Simulation summary

## Mo(110), with half a layer of O in threefold hollows (2×1), reaction aniline → NHPh* + H* (by N-H scission, on the surface's metal atoms), 1.12 nm² cell
r2SCAN+rVV10 results
Bader net atomic charge of the reacting Mo at the saddle point: 0.53 e
Bader net atomic charge of the reacting N at the saddle point: -1.16 e
Bader net atomic charge of the reacting H at the saddle point: 0.03 e